## Sr3Ga2Al2 in C2/m, monoclinic, Tl substituting for Al, on 1 of 8 sublattice sites
r2SCAN meta-GGA results
ΔE_sub: -0.07 eV

## In3Cu2Co2Sb3 in P3m1, trigonal, Ga substituting for Co (next to 1 Cu, 1 In and 6 Sb), on 1 of 6 sublattice sites
r2SCAN meta-GGA results
remark: doubtful
ΔE_sub: 0.20 eV

## Hf4In2BN in P-3m1, trigonal, Pb substituting for In, on 1 of 8 sublattice sites
HSE06 hybrid DFT results
ΔE_sub: 0.17 eV

## HfCoSi in Pnma, orthorhombic, Au substituting for Co, on 1 of 8 sublattice sites
r2SCAN meta-GGA results
ΔE_sub: 0.79 eV

## MgHgZn2S4 in I-42m, Se substituting for S, 1 in 16
vdW-DF3-opt2 results
ΔE_sub: 0.46 eV

## 4H-Ge in P63/mmc, hexagonal, substitutional Te dopant (site 2 of 2), on 1 of 72 sublattice sites
BEEF-vdW results
remark: doubtful: it includes the strain energy of another functional's geometry
ΔE_sub: 0.77 eV

## Cu6Zn in R-3, rhombohedral, Li substituting for Zn, on 1 of 4 sublattice sites
BEEF-vdW results
remark: doubtful: it includes the strain energy of another functional's geometry
ΔE_sub: -0.03 eV

## Y2CuGa in P4/mmm, tetragonal, Hg substituting for Ga, on 1 of 8 sublattice sites
optB88-vdW results
remark: doubtful: it includes the strain energy of another functional's geometry
ΔE_sub: 0.30 eV

## Pd3AuSn2Sb6 in R-3, rhombohedral, Cu substituting for Pd, on 1 of 6 sublattice sites
HSE06 hybrid DFT results
ΔE_sub: 1.61 eV

## GaAl3B2As6 in P3m1, trigonal, Te substituting for As (site 6 of 6), on 1 of 18 sublattice sites
r2SCAN+D3(BJ) results
remark: doubtful
ΔE_sub: 1.77 eV

## Cd3Zn4Te7 in P1, triclinic, As substituting for Te (site 3 of 7), on 1 of 14 sublattice sites
GGA-PBEsol results
ΔE_sub: 1.23 eV

## CaAg2S2 in P-3m1, trigonal, Hg substituting for Ag, on 1 of 18 sublattice sites
GGA-PBEsol results
ΔE_sub: 1.01 eV